DFT results

Formula & Space group & Theory & Volume-normalized absorption cross section of a small nanosphere in water (400–700 nm) [μm²/μm³] & Volume-normalized absorption cross section of a small nanosphere in water (700–1350 nm) [μm²/μm³] \\
\hline
monoclinic HfNbSe$_{4}$ & C2/m & r2SCAN+rVV10 & 17 & 7.0 \\
tetragonal Ca$_{2}$Pt$_{3}$GaSi$_{4}$ & P$\bar{4}$m2 & r²SCAN & 22 & 6.1 \\
Ti3Mn2Rh & P4/mmm & r²SCAN & 9.3 & 4.0 \\
orthorhombic Ba$_{3}$Zn$_{3}$Ga$_{2}$ & Cmcm & r²SCAN & 19 & 7.8 \\
orthorhombic Ca$_{2}$AgAu$_{2}$ & Immm & r²SCAN & 35 & 6.7 \\
tetragonal CuMg$_{4}$O$_{5}$ & I4/mmm & r2SCAN+U & 4.1 & 4.1 \\
monoclinic La$_{6}$MgCo$_{2}$ & C2/m & r²SCAN & 16 & 4.5 \\
orthorhombic SrCaAg$_{2}$ & Pmma & r²SCAN & 43 & 6.8 \\
orthorhombic La$_{4}$InN & Cmcm & r²SCAN & 22 & 5.4 \\
Y3Cu8Al3 & Immm & r²SCAN & 21 & 3.7 \\
tetragonal SrRuIrP$_{2}$ & I$\bar{4}$m2 & r²SCAN & 16 & 5.7 \\
rhombohedral Mg$_{2}$Rh$_{3}$Sn$_{2}$ & R3m & r²SCAN & 25 & 6.5 \\